Calculated properties

formula; symmetry; system; method; theoretical band gap [eV]
Zr2AuGa3; R-3m, #166; -; hybrid DFT (HSE06); 0.0
RbKSrCr2O8; R3m, #160; -; r2SCAN+rVV10; 3.2
Ba2SnOS3; Immm, #71; -; AM05; 0.5
InWN3; Pmc2_1, #26; +3% biaxial strain in the (001) plane; r2SCANh; 2.0
PdAu4Ag3; I4/mmm, #139; -; DFT (r2SCAN); 0.0
C4H10N4Se2; P-1; at 4 GPa; HSE06+D3; 3.8
Sr3PbO4; Pm-3m, #221; -; DFT (r2SCAN); 1.8
NaLiZnTe2; P3m1, #156; -1.5% biaxial strain in the (0001) plane; hybrid DFT (HSE06); 1.9